hexagonal AlN (P6<sub>3</sub>mc, #186) (wurtzite, uniaxial strain perpendicular to the (11-20) plane, in-plane lattice parameters fixed) was studied in RPBE, where its true tensile stress (at 1.2% tensile strain) equals 4.25 GPa, its true tensile stress (at 3% tensile strain) equals 10.1 GPa, its true tensile stress (at 6% tensile strain) equals 18.8 GPa, its true tensile stress (at 9% tensile strain) equals 26.2 GPa, its true tensile stress (at 12% tensile strain) equals 32.1 GPa and its true tensile stress (at 15% tensile strain) equals 36.8 GPa.

An ordered alloy formed by replacing 1 out of every 16 Si atoms with Se in Si (Fd-3m, #227) (F-43m Si<sub>15</sub>Se cell, zero net charge, [111] tensile loading, transverse and shear stresses relaxed) was studied in DFT-PBEsol, where its true tensile stress (at 15% tensile strain) equals 14.7 GPa, its true tensile stress (at 17.5% tensile strain) equals 15.1 GPa and its true tensile stress (at 20% tensile strain) equals 14.7 GPa.

Within DFT (r2SCAN), an ordered alloy with Cd on 1 of 8 Ga sites in GaAs (F-43m) (neutral Ga7CdAs8 cell of symmetry F-43m, in tension along [111], other stresses relaxed) is found to have a true tensile stress (at 1% tensile strain) of 0.97 GPa, a true tensile stress (at 2.5% tensile strain) of 2.47 GPa, a true tensile stress (at 5% tensile strain) of 4.92 GPa, a true tensile stress (at 7.5% tensile strain) of 7.32 GPa, a true tensile stress (at 10% tensile strain) of 9.40 GPa and a true tensile stress (at 12.5% tensile strain) of 10.9 GPa.